First-principles data

[r²SCAN+rVV10] isolated Bi atom adsorbed at the B-type ledge of Al(111) (triangular microfacet geometry): energy change on moving from the terrace to the foot of the step = -0.389 eV